Computed values

[r²SCAN] NaSr3Ti4O12 in Im-3m: heat of formation = -3.2 eV per atom
[r²SCAN] Hf4Sb2N3 in P-3m1: magnetization M = 0.0 μB/atom
[r²SCAN] PdPtHg2 in P4/mmm, (111) surface, slab: large: oxygen adsorption energy calculated with the r²SCAN functional = 1.84 eV, adsorption energy of OOH calculated with the r²SCAN functional = 4.00 eV, r2SCAN adsorption energy of O relative to that of OOH = -2.16 eV
[r²SCAN] YNiIn2 in Cmcm: volume = 21 Å^3/atom